Computed values

* Cd2Zn3S4Se (R3m), -1.2% biaxial strain in the (0001) plane: DFT (PBE) directionally averaged hole effective mass (harmonic mean) 0.350 m_0, energy relative to the unstrained structure 2.288 meV atom⁻¹, average in-plane normal stress (+ tensile, − compressive) -1.330 GPa
* brookite (titanium dioxide), uniaxial strain ∥ [010]: +3%: GFN1-xTB (tight binding) directionally averaged hole effective mass (harmonic mean) 2.672 m_0, energy relative to the unstrained structure 4.934 meV atom⁻¹, uniaxial stress σ (positive in tension) 5.497 GPa; vs measured: unstrained TiO2 (anatase, I41/amd): hole mass = 0.8 m_e
* Ga₆AlP₃As₄ (R3m): AM05 directionally averaged hole effective mass (harmonic mean) 0.176 m_0
* ordered Hf₀.₇₅Ti₀.₂₅O₂ (Amm2): r2SCAN meta-GGA (remark: doubtful) directionally averaged hole effective mass (harmonic mean) 1.617 m_0
* Ga₂AlN₃ (P3m1), +3% (0001) biaxial strain: DFT (PBEsol) directionally averaged hole effective mass (harmonic mean) 0.453 m_0, energy relative to the unstrained structure 26.45 meV atom⁻¹, average in-plane normal stress (+ tensile, − compressive) 12.27 GPa
* WMo3S3Te5 (Pm), at 2 GPa: rev-vdW-DF2 (remark: doubtful) directionally averaged hole effective mass (harmonic mean) 1.936 m_0
* Lu2GaAlO6 (R3): DFT (PBE) directionally averaged hole effective mass (harmonic mean) 1.877 m_0
* Sr₂ScNbO₆ (I4/m), +3% [100] uniaxial strain, lateral dimensions fixed: DFT (PBEsol) (remark: doubtful) directionally averaged hole effective mass (harmonic mean) 2.055 m_0
* Zn3SSe2 (Cmc21), -4.5% biaxial strain in the (100) plane: DFT (PBE) directionally averaged hole effective mass (harmonic mean) 0.324 m_0
* ordered In₀.₇₅Ga₀.₂₅Te (I422), (001)-plane biaxial strain: +4.5%, cell clamped out of plane: DFT (PBEsol) directionally averaged hole effective mass (harmonic mean) 0.453 m_0
* WMo₃S₆Se₂ (Pmm2): GFN1-xTB (tight binding) (remark: doubtful: it relaxed to a cell whose proportions differ from the given one's by over 8%) directionally averaged hole effective mass (harmonic mean) 1.091 m_0, G_Hill 26.99 GPa, Hill-averaged Young's modulus 69.18 GPa, Voigt-Reuss-Hill Poisson ratio ν_VRH 0.281
* ordered Hf₀.₅Ti₀.₅O₂ (Cm): DFT (PBE) (remark: doubtful) directionally averaged hole effective mass (harmonic mean) 7.993 m_0
* AgH₄InO₄ (P2/m): DFT-LDA (remark: doubtful: the gap is so narrow that the bands may be inverted) directionally averaged hole effective mass (harmonic mean) 2.550 m_0
* HgZn7Te8 (Pm): RPBE directionally averaged hole effective mass (harmonic mean) 0.179 m_0
* ScZnAlO₄ (R3m): vdW-DF-cx (remark: doubtful) directionally averaged hole effective mass (harmonic mean) 1.931 m_0
* Al4As3Sb (R3m), +2.4% biaxial strain in the (10-10) plane: DFT-LDA (remark: doubtful: the gap is so narrow that the bands may be inverted) directionally averaged hole effective mass (harmonic mean) 0.208 m_0